formula  space group  case  method  remark  substitution energy [eV]
RhPtGa4  P4/mmm  Zn substituting for Ga, 1 in 16  optB88-vdW  doubtful: it includes the strain energy of another functional's geometry  0.20
Ti4SiC2S  P-6m2, #187  B_C defect, on 1 of 8 sublattice sites  HSE06  -  0.86
HfCoIn5  P4/mmm  Cd substituting for In (12-fold site), 1 in 20  rMS-RPBEl  doubtful: it includes the strain energy of another functional's geometry  -0.23
Sr2IrAuC  P4/mmm  Ba substituting for Sr, 1 in 12  HSE06  -  0.20
ordered In0.8Al0.2As0.6Sb0.4  R3m, #160  Bi_Sb defect (next to 4 In), on 1 of 8 sublattice sites  HSE06  -  0.49
VRh3  Pm-3m  Mo substituting for V, 1 in 8  r²SCAN  -  0.74
SrLa5Au6 intermetallic  C2/m, #12  Pt_Au defect (next to 6 Au, 6 La and 2 Sr), on 1 of 18 sublattice sites  HSE06  -  -0.66
Ba3SiO  Imma, #74  P_O defect, on 1 of 6 sublattice sites  OFR2  doubtful: it includes the strain energy of another functional's geometry  4.38
cesium calcium iodide Cs2CaI4  I4/mmm, #139  Cl_I defect (2-fold site), on 1 of 20 sublattice sites  HSE06  doubtful: it includes the strain energy of another functional's geometry  -0.71
ordered Hf0.75Zr0.25Se1.25Te0.75  P1, #1  Nb_Hf defect (next to 4 Se and 2 Te), on 1 of 6 sublattice sites  r2SCAN+D3(BJ)  doubtful  2.05
ordered Cs0.5Rb0.5TlI2  P2/m, #10  In_Tl defect (site 1 of 2), on 1 of 8 sublattice sites  HSE06  -  0.49
Nb3Cr5N4  P4mm  Ti substituting for Cr (site 2 of 5), 1 in 20  SevenNet-0 (machine-learned potential)  -  -0.07
orthorhombic MnAl6  -  W_Mn defect, on 1 of 4 sublattice sites  optPBE-vdW  -  0.94
LaY2AlO6  Pmn21  Sc substituting for La, 1 in 4  PBEsol  -  -0.58
Sr5Au2Ag  Fmmm  Ni substituting for Au, 1 in 8  MACE-MPA-0 (machine-learned potential)  -  1.73
Ag2ZnI4 (silver tetraiodozincate)  Pmn2_1, #31  Li_Zn defect, on 1 of 4 sublattice sites  r2SCAN+rVV10  -  -0.25